DFT results

[r2SCAN + a Boltzmann size-effect model] intermetallic Pd3Be (space group Cmcm), (010) single crystal, transport along [100], fully diffuse surface scattering (p = 0) (remark: not checked against measurements; its bulk resistivity comes from a calculation that missed its lab check): film resistivity ρ at t = 5 nm, T = 295 K = 7.58 μΩ-cm, film resistivity ρ at t = 10 nm, T = 295 K = 5.96 μΩ-cm, film resistivity ρ at t = 20 nm, T = 295 K = 4.96 μΩ-cm
[RPBE + a Boltzmann size-effect model] MoCo2B4 (space group Immm), averaged over orientations, single crystal with fully diffuse surfaces (remark: not checked against measurements; its bulk resistivity comes from a calculation that missed its lab check): film resistivity ρ at t = 5 nm, T = 295 K = 28.2 μΩ-cm, film resistivity ρ at t = 10 nm, T = 295 K = 20.7 μΩ-cm, film resistivity ρ at t = 20 nm, T = 295 K = 16.7 μΩ-cm, film resistivity ρ at t = 50 nm, T = 295 K = 14.1 μΩ-cm
[r2SCAN + a Boltzmann size-effect model] yttrium cobalt silicide YCoSi2 (space group Cmcm), (100) single crystal, transport along [001], fully diffuse surface scattering (p = 0) (remark: not checked against measurements; its bulk resistivity comes from a calculation that missed its lab check): film resistivity ρ at t = 5 nm, T = 295 K = 22.9 μΩ-cm, film resistivity ρ at t = 10 nm, T = 295 K = 19.4 μΩ-cm, film resistivity ρ at t = 20 nm, T = 295 K = 17.5 μΩ-cm